DFT results

RPBE ΔSCF on r²SCAN+rVV10 geometries run on pristine NiSi(010) in the Pnma setting with b as the smallest lattice parameter, surface Ni atom (bonded to 4 Si, and to Zr of the adsorbate; 0.1 Å below the adsorbate-free surface's top heavy atom) beside intact adsorbed Zr(NMe2)4, surface coverage 0.44 nm⁻² (remark: its lab check passed, but had no case like this; the thin slab distorts; the surface is metastable, as it has a lower form; partly dissociated, with a bond stretched by over 18%) finished: ΔEB(Ni 2p3/2) relative to the substrate line = -0.60 eV